Calculated properties

formula	case	theory	remark	result
bare GaN(10-10) surface	ordered monolayer of the carboxylic acid C13H10O2 (R-COOH → RCOO* + H*, R = biphenyl-4-yl, H* on a surface anion), 3.04 molecules per nm², 1 per cell	rev-vdW-DF2	-	mean number of bonds to the surface 2 per molecule; mean bond length from the molecule's O to the surface's Ga 1.99 Å
clean rutile SnO<sub>2</sub>(110)	ordered monolayer of the carboxylic acid C3H6O2 (R-COOH → RCOO* + H*, R = ethyl, H* on a surface anion), 2.33 molecules per nm², 1 per cell	rev-vdW-DF2	sensitive to the slab's thickness	mean number of bonds to the surface 2 per molecule; mean bond length from the molecule's O to the surface's Sn 2.18 Å
bare wurtzite ZnO(10-10)	ordered monolayer of the amine C6H7N (R-NH2 → RNH2*, R = phenyl), 3.98 molecules per nm², 2 per cell	rev-vdW-DF2	-	mean number of bonds to the surface 1 per molecule; mean bond length from the molecule's N to the surface's Zn 2.11 Å